## polar orthorhombic (Pca21) HfO2 with Ag on 6.25% of the cation sites and compensating vacancies on 4.69% of the O sites, stress-free, one quasi-random Hf30Ag2O61 cell, lowest unconstrained path found for polarization reversal in 32 formula units
HSE06 on r2SCAN+rVV10 geometries results
remark: not checked against measurements
polarization switching barrier: 13.2 meV per formula unit

## a single Co adatom on two layers of pseudomorphic Ru on Ir(111)
transition-state theory on RPBE with r2SCAN+rVV10's prefactor results
remark: not checked against measurements; the added element's arrangement is assumed
surface-diffusion hop rate per path, lowest-barrier direction, 25 °C: 5.4e+07 s⁻¹
surface-diffusion hop rate per path, lowest-barrier direction, 100 °C: 4.9e+08 s⁻¹
surface-diffusion hop rate per path, lowest-barrier direction, 250 °C: 6.1e+09 s⁻¹
surface-diffusion hop rate per path, lowest-barrier direction, 400 °C: 2.5e+10 s⁻¹

## rock-salt MgO, N(O) defect, charge -1
r2SCAN + T-matrix results
remark: not checked against measurements; the defect's scattering is probably a little low; a charged defect's resonance can depend on the cell's size
lowest frequency of resonant phonon scattering, identified from phase shifts, sharp or broad: 9.7 THz

## In-Zn-O in the amorphous phase (In:Zn at. ratio 2:1), O atom (bonded to 4 In; 2.93 Å from the defect) at an O vacancy holding one H (charge -1; as H on metal; the missing O was bonded to 3 In; nearest metals In at 1.7 Å, In at 2.3 Å, In at 2.5 Å, In at 3.0 Å and In at 3.0 Å)
DFT (r2SCAN) results
remark: such values missed their lab check; a learned potential made the glass; the structure isn't a minimum in HSE06; it may ionize in a larger cell; metals trap two of the electrons, and in HSE06 such forms are almost never as stable as charge +1
¹⁷O QCC (C_Q): -2.84 MHz
electric-field-gradient (EFG) asymmetry η: 0.16

## H elimination from adsorbed Ru(C6H6)(chd), giving Ru(cyclo[CCHCHCHCHCH])(chd)* and H*, on Ru(10-15) at a CO precoverage of 5.9 nm⁻², 1.69 nm² cell, chd: 1,3-cyclohexadiene
optB88-vdW//rev-vdW-DF2 results
remark: the same calculation in rev-vdW-DF2 missed its lab check on clean surfaces' barriers; any barrier to entering the layer is left out
transition-state energy relative to the gas-phase reactant: -3.20 eV

## F_O defect in a-In-Ga-Zn-O with a cation ratio of In:Ga:Zn = 2:3:1, at an O site originally bonded to In at 2.05 Å, In at 2.08 Å, In at 2.11 Å
hybrid DFT (HSE06) results
remark: a learned potential made the glass; not checked against measurements; one site in one model
Fermi level, counted upwards from the conduction band minimum, at which the ion takes two electrons and parts into a neutral O vacancy and a distant ion (charge +1): 0.46 eV

## h-BN [P63/mmc], N on B's site, at the measured lattice, charge +2, D3h symmetry, atom: the defect's N, with 3 N as neighbours
RPBE results
highest single-atom vibrational wavenumber with all other atoms frozen: 1093 cm⁻¹

## monoclinic HfO2 [P21/c], Nb on Hf's site next to Si on Hf's site, net spin 1 μB at charge 0 and 2 μB at charge -1, in a metastable form at charge -1
DD-r2SCAN results
(0/-1) acceptor level above the valence band: 5.37 eV
(0/-1) acceptor level below the conduction band: 1.21 eV

## V_Ga–2H near the a-Al2O3/a-InGaZnO4 interface, 2.2 Å into the amorphous InGaZnO4 from interface 1
hybrid DFT (HSE06) results
remark: one site in one model
net spin polarization N↑ − N↓ in charge state 0: 1 μB
largest Hirshfeld atomic magnetic moment, on O, in charge state 0: 0.56 μB

## SiF4 on the bare titanium (0001) surface, coverage 0.84 per nm², intact
r2SCAN+rVV10 results
remark: the slab's magnetism is unchecked; the slab's magnetism is probably much exaggerated; at best metastable, as a reacted form is lower in r2SCAN+rVV10
shortest F-Ti bond length between adsorbate and surface: 2.07 Å
largest-magnitude change in Si-F bond length on adsorption (signed): 0.229 Å

## monoclinic ZrO2 [P21/c], Ga on Zr's site next to N on O's site, charge -1, spin 1/2, on the O site with 3 Zr at a mean 2.09 Å, about C1 symmetry, nucleus: Zr with 6 O at 2.05 to 2.30 Å and 1 N at 2.21 Å, 2.21 Å from the atom with the most spin
r2SCAN on HSE06 geometries results
remark: this charge is never the stable one
quadrupolar coupling constant of ⁹¹Zr: -24.3 MHz
Voronoi spin population of the atom: -0.010 electrons

## perovskite-phase SrTiO3 with Ca occupying 6 of the Sr sites and Zr occupying 6 of the Ti sites in 8 formula units, one quasi-random cell, stress-free, space group P1, pseudocubic axes a ≤ b ≤ c
DFT (PBEsol) results
remark: not checked against measurements; the perovskite cell's tilts and polarity may come from its cation order; the cell is polar, so this may be a frozen ferroelectric's response; omits the quantum motion that keeps real SrTiO3 non-polar; includes local shifts around the defects
formal-charge ionic polarization: 8.5 μC/cm²

## HBr-adsorbed rutile GeO2(110) (surface density 1.9 HBr nm⁻², no preadsorbed species), 1.07 nm² cell
r2SCAN+rVV10 results
remark: sensitive to the slab's thickness
number of broken back bonds per cell: 0

## β-Si3N4(0001) with 6.0 NH2 and 6.0 NH per nm², band of the N-H stretch of hydrogen-bonded NH2 bonded to Hf and Si (the higher in wavenumber of 2 such; one mode per cell) at the reacting site after the step N-HfCl(NH2)2* + NH3 → N-Hf(NH2)3* + HCl (earlier: HfCl4 binds at N-H and loses Cl as HCl, then NH3 replaces the grafted group's Cl with NH2, releasing HCl (twice)), 1.5 nm² cell
r2SCAN+rVV10 results
remark: the product may have lower forms
average length of the stretching bonds: 1.021 Å
interatomic force constant along the bond axis, from the Cartesian Hessian: 37.7 eV/Å²
hydrogen-to-nitrogen distance in the hydrogen bond: 2.07 Å

## otherwise H-saturated Ge(110) surface, band of the symmetric B-H stretch of BH2 bonded to Ge (one mode per cell) at the reacting site after the step BH3(g) → BH2* + H* (at two bonded surface atoms (bare Ge and bare Ge)), 1.4 nm² cell
r2SCAN+rVV10 results
remark: not checked against measurements; the product may have lower forms
IR intensity per cell with the field normal to the surface: 31 km/mol

## In-Zn-O in the amorphous phase (In:Zn at. ratio 5:1), Zn atom (bonded to 5 O; 3.71 Å from the defect) at an O vacancy holding one H (charge -1; as H on metal; the missing O was bonded to 4 In; nearest metals In at 1.9 Å, In at 2.0 Å, In at 2.3 Å, In at 2.9 Å and Zn at 3.7 Å)
HSE06 on r2SCAN geometries results
remark: such values missed their lab check; a learned potential made the glass; it may ionize in a larger cell; metals trap two of the electrons, and in HSE06 such forms are almost never as stable as charge +1; the sign means little, as η is near 1
⁶⁷Zn quadrupolar coupling constant C_Q: 17.2 MHz

## niobium cluster containing 2 atoms on alpha-cristobalite SiO2(101), single silanol density 4.9 per nm², lowest form found, unreacted with the surface
rev-vdW-DF2 results
remark: the same calculation in r2SCAN+rVV10 missed its lab check; rests on an intact structure that is metastable against reacting with the surface
average adatom–adatom binding energy per atom of the cluster, isolated-adatom reference (positive = attractive): 2.20 eV
E_detach (one atom to an isolated adatom): 4.40 eV
excess energy per atom relative to the bulk metal: 4.11 eV

## non-crystalline TiSi2O6, reaction Ti-O + NH3 → Ti-NH2 + H-O of one molecule with one Ti-O bond, at one 1.82 Å bond picked for a low transition state, with the attacked Ti bonded to 4 O, and the leaving O to 2 Ti at an angle of 131° to the bond
r2SCAN+rVV10 results
remark: a learned potential made the glass; other bonds change too
zero-point contribution to the energy of reaction (referenced to the isolated molecule and pristine glass): 0.06 eV

## clean Cu(111), surface Cu atom (bonded to 9 Cu, and to C of the adsorbate; 0.1 Å above the adsorbate-free surface's top heavy atom; one of 3 alike) beside the adsorbed product of the step W(CO)6 → W(CO)5* + CO*, coverage 1.14 per nm²
r2SCAN on r2SCAN+rVV10 geometries results
remark: the product may have lower forms
ground-state Bader charge of Cu: 0.10 e
QTAIM charge of Cu in the presence of the core hole, including the hole's charge: 0.57 e

## ZrO2 (polar orthorhombic Pca2₁) doped with Lu on 6.25% of the cation sublattice and charge-balanced by vacancies on 1.56% of O sites, (111) film at -2% biaxial strain, one quasi-random Zr30Lu2O63 cell, uniform polarization reversal with oxygen crossing the cation planes, through Pbcm
HSE06 on r2SCAN+rVV10 geometries results
computed band gap (at the transition state): 4.52 eV

## amorphous In2O3 (a-In2O3), In atom (bonded to 5 O; 3.02 Å from the defect) at an O vacancy (charge +2; the missing O was bonded to 4 In; nearest metals In at 2.1 Å, In at 2.1 Å, In at 2.6 Å, In at 3.0 Å and In at 3.5 Å)
DFT (r2SCAN) results
remark: not checked against measurements; a learned potential made the glass; without the cell's charged background, about 0.2 eV higher per unit of positive charge; with the core hole its sign may differ
initial-state In 1s core-level binding energy shift relative to the In average in the defect-free film: 0.43 eV
change in the atom's initial-state In 1s binding energy on introducing the defect: 0.12 eV

## Ga3AlP4 [P-43m], As(Al) defect, an ordered alloy, with the pure elements as reservoirs
r2SCAN with HSE06 band edges results
remark: not checked against measurements
formation energy with the Fermi level at midgap: 3.26 eV
lowest-formation-energy charge state at midgap: 1 e

## HfO2 (polar orthorhombic Pca2₁) doped with Y on 6.25% of the cation sublattice and charge-balanced by vacancies on 1.56% of O sites, (111) film at -1% biaxial strain, one quasi-random Hf30Y2O63 cell, lowest unconstrained path found for polarization reversal in 32 formula units
HSE06 on r2SCAN+rVV10 geometries results
computed band gap (at the transition state): 5.28 eV

## 4H-SiC, (C(i)–O(i)) defect complex, 4H polytype, charge -1, Cs symmetry, local vibrational mode: the 5th highest of 5 found about its light atoms, in a phonon gap
DFT (r2SCAN) results
squared amplitude of the normalised mass-weighted eigenvector on a Si atom 1.83 Å from the defect C, larger of 2 such values: 0.03
lower of the kinetic energy distribution (KED) fractions for the 2 silicon atoms 1.83 Å from the defect's carbon: 0.03

## silicon in place of an copper atom in amorphous Cu50Zr50, mean over sites
RPBE on r2SCAN geometries results
remark: the same calculation in r2SCAN missed its lab check; a learned potential made the glass; only 1 site gave a value; sites were chosen for an easy hop of the host's atom
E_a(vacancy hop) − E_a(Cu self-hop), from barrier difference minus vacancy binding: 0.16 eV

## In-Zn-O in the amorphous phase (In:Zn at. ratio 1:3), O atom (bonded to 3 In and 1 Zn; 3.12 Å from the defect) at an O vacancy (charge +2; the missing O was bonded to 1 In and 3 Zn; nearest metals Zn at 2.1 Å, Zn at 2.1 Å, In at 2.5 Å, Zn at 2.8 Å and In at 3.3 Å)
DFT (r2SCAN) results
remark: not checked against measurements; a learned potential made the glass; without the cell's charged background, about 0.2 eV higher per unit of positive charge; with the core hole its sign may differ
initial-state O 1s core-level binding energy shift relative to the O average in the defect-free film: 0.42 eV
change in the atom's initial-state O 1s binding energy on introducing the defect: 0.13 eV

## the gas-phase ligand exchange SiF4 + Si(CH3)3(N(CH3)2) → SiF3N(CH3)2 + SiF(CH3)3
transition-state theory with Eckart tunneling on ωB97M-V//ωB97X-D3(BJ) results
remark: not checked against measurements
log10 of the bimolecular rate constant in cm³/(molecule·s) at 100 °C (high-pressure limit): -24.4
log10 of the bimolecular rate constant in cm³/(molecule·s) at 200 °C (high-pressure limit): -22.6
log10 of the bimolecular rate constant in cm³/(molecule·s) at 300 °C (high-pressure limit): -21.4
log10 of the bimolecular rate constant in cm³/(molecule·s) at 400 °C (high-pressure limit): -20.6

## tetragonal rutile SnO2, Au(Sn) defect, in its lowest form at each charge
DFT (r2SCAN) results
remark: the supercell may bias an open shell's anisotropy; not checked against measurements
biaxial strain coefficient of the formation energy, (001) plane, tensile strain positive, charge state q = 0: 50 meV/%
dE_f/dε (uniaxial stress ∥ [100], tensile ε > 0, q = 0): 10 meV/%

## In-Zn-O in the amorphous phase (In:Zn at. ratio 1:2), O atom (neighbours Zn at 1.92 Å (which has 4 O), In at 2.08 Å (4 O), In at 2.15 Å (5 O), Zn at 2.19 Å (5 O); 3.19 Å from the defect) at interstitial H (charge -1; as H on metal; nearest metals In at 1.8 Å, Zn at 1.9 Å, Zn at 2.1 Å, In at 2.9 Å and In at 2.9 Å)
HSE06 on r2SCAN geometries results
remark: such values missed their lab check; a learned potential made the glass; usually not the lowest form at this charge; the sign means little, as η is near 1
¹⁷O QCC (C_Q): -1.56 MHz
electric-field-gradient (EFG) asymmetry η: 0.91

## amorphous 10:1:1 indium-gallium-zinc oxide, O atom (bonded to 4 In at 2.07 to 2.24 Å), defect-free, quenched sample 7
HSE06 on r2SCAN geometries results
remark: such values missed their lab check; a learned potential made the glass
¹⁷O QCC (C_Q): 2.26 MHz

## In-Zn-O in the amorphous phase (In:Zn at. ratio 1:5), O atom (bonded to 3 Zn; 3.19 Å from the defect) at an O vacancy with one H 2.2 Å away (charge -1; as H on metal; the missing O was bonded to 4 Zn; the metals nearest to the vacant site are Zn at 1.6 Å, Zn at 1.6 Å, Zn at 1.9 Å, Zn at 2.3 Å and Zn at 3.4 Å)
HSE06 on r2SCAN geometries results
remark: such values missed their lab check; a learned potential made the glass; it may ionize in a larger cell; metals trap two of the electrons, and in HSE06 such forms are almost never as stable as charge +1
¹⁷O QCC (C_Q): 4.99 MHz

## alpha-Al2O3 [R-3c], Ca on Al's site next to N on O's site, charge +1, spin 1/2, about C1 symmetry, nucleus: O with 3 Al at 1.85 to 2.13 Å, 2.18 Å from the atom with the most spin
r2SCAN on HSE06 geometries results
remark: this charge is never the stable one; in a test radical the isotropic part was over 25% off the all-electron value
¹⁷O Fermi contact term: -104 MHz
anisotropic ¹⁷O hyperfine coupling constant b (A∥ = a + 2b): -42.6 MHz